Calculated properties

Al(N(CH3)2)3 adsorbed on Al-terminated RuAl(100) precovered with 1.9 acac per nm², 1.61 nm² cell, acac: acetylacetonate; rev-vdW-DF2; shortest aluminum-aluminum bond from adsorbate to surface: 2.56 Å; shortest Al-Ru distance (adsorbate Al, surface Ru): 2.63 Å; shortest N-Al distance (adsorbate N, surface Al): 2.04 Å; longest Al–N bond in the adsorbed species: 1.98 Å; longest C–N bond in the adsorbed species: 1.49 Å